## GaP, P antisite on the Ga site, charge +1, spin 1/2, about C3v symmetry, nucleus: P with 4 P at 2.25 to 2.57 Å, part of the defect, 2.57 Å from the atom with the most spin
DD-PBE0 on HSE06 geometries results
remark: the isotropic part lacks core polarization
isotropic ³¹P hyperfine coupling a: 2250 MHz
axial ³¹P hyperfine coupling b (A∥ = a + 2b): 25.1 MHz